Calculated properties

glassy Si0.61Y0.39OxNy (N/(N+O) = 0.17) was studied in r²SCAN (remark: a learned potential made the glass), where its static relative permittivity εr equals 10.4. Within r2SCAN with HSE06's shift, glassy In2O3-Ga2O3-SiO2 (30 mol% Ga2O3 and 18.2 mol% SiO2, balance In2O3) (remark: a learned potential made the glass) is found to have a RI at 633 nm of 1.977. Within r2SCAN with HSE06's shift, glassy As23Ge39Se38 (remark: a learned potential made the glass; this method failed a lab check: Tauc gap, between like materials) is found to have a calculated E_Tauc of 0.881 eV. Within r2SCAN with HSE06's shift, glassy SiO2-Y2O3-MgO (22 mol% Y2O3 and 11 mol% MgO, balance SiO2) (remark: a learned potential made the glass) is found to have a calculated E_Tauc of 6.28 eV and a RI at 633 nm of 1.703. amorphous Si60Al40 oxide was studied in a learned potential, where its density ρ equals 2.384 g/cm^3, its total atomic number density equals 71.23 atoms/nm³ and its ⟨CN_cation⟩ equals 4.099. amorphous Ge30Te53Se17 was studied in r²SCAN (remark: a learned potential made the glass), where its static relative permittivity εr equals 19.5. amorphous Hf55Zr36Si9 oxide was studied in r2SCAN+rVV10 (remark: a learned potential made the glass), where its density ρ equals 7.471 g/cm^3, its modulus of elasticity equals 143 GPa, its ⟨CN_cation⟩ equals 6.33, its average bond distance equals 2.095 Å and its formation energy E_f equals -3.63 eV atom⁻¹. glassy HfO2-TiO2-Al2O3 (24.2 mol% TiO2 and 5.3 mol% Al2O3, balance HfO2) was studied in r2SCAN+rVV10 (remark: a learned potential made the glass), where its density ρ equals 7.910 g/cm^3, its modulus of elasticity equals 157 GPa, its ⟨CN_cation⟩ equals 6.23, its average bond distance equals 2.061 Å and its formation energy E_f equals -3.59 eV atom⁻¹. a-Sn26Hf7.3O66.7 was studied in r²SCAN (remark: a learned potential made the glass), where its static relative permittivity εr equals 15.3. Within r2SCAN with HSE06's shift, glassy WO3/Nb2O5-doped TeO2 (13.1 mol% WO3 and 9.3 mol% Nb2O5) (remark: a learned potential made the glass) is found to have a calculated E_Tauc of 3.55 eV and a RI at 633 nm of 2.208. Within r2SCAN+rVV10, amorphous Ti62Zr24Al7Si7 oxide (remark: a learned potential made the glass) is found to have a density ρ of 4.203 g/cm^3, a modulus of elasticity of 119 GPa, a ⟨CN_cation⟩ of 5.71, an average bond distance of 1.975 Å and a formation energy E_f of -3.35 eV atom⁻¹. amorphous As39Sb6Se33Te22 was studied in a learned potential, where its density ρ equals 4.814 g/cm^3, its total atomic number density equals 31.98 atoms/nm³ and its average coordination number Z equals 2.493.